vdW-DF-cx gives orthorhombic Cu2In2HfSnO8 (Imm2) (remark: doubtful: it includes the strain energy of another functional's geometry) an energy of mixing from CuInSnO4 and CuInHfO4 in the Imma structure of 62.30 meV/atom.